the reaction MoI4* + H* → MoI3* + HI* on Si-terminated tetragonal MoSi2(112)
functional: rev-vdW-DF2
remark: close to its periodic image, so may depend on the cell's size; further bonds break past the saddle
stretched Mo-I bond length in the TS geometry (bond breaking): 4.69 angstrom
length of the forming I-H bond in the transition state: 1.80 angstrom
modulus of the imaginary harmonic frequency of the transition structure on a rigid slab: 95 cm-1
total net Bader charge of the adsorbed species in the TS geometry: -0.58 e
zero-point energy correction to the forward activation energy: -0.10 eV